Task: estimate the r²SCAN result for orthorhombic AgNb₅ [Cmmm] (ε_[100] = +3%, uniaxial).
Answer: lattice constant a 4.828 Å, lattice constant b 13.45 Å, lattice constant c 3.334 Å, density 8.783 g/cm³, mean distance to the nearest neighbour 2.764 Å and shortest distance from Nb to its first shell of neighbours 2.734 Å